Computed values

Compound  System  Method  Remark  2D elastic constant C11 of one layer [N/m]  2D elastic constant C12 of one layer [N/m]
a parallel bilayer of MoSe2 sliding from AbA BcB to AbA CaC stacking  under a vertical pressure of 8 GPa, sites lettered from the bottom, anions in capitals  r2SCAN+rVV10  not checked against measurements  121.0  28.0
parallel-aligned WS₂ bilayer undergoing in-plane interlayer translation from AbA BcB to AbA CaC registry  stacking notation starts at the bottom, capitals mark anions  LDA  not checked against measurements  158.4  32.1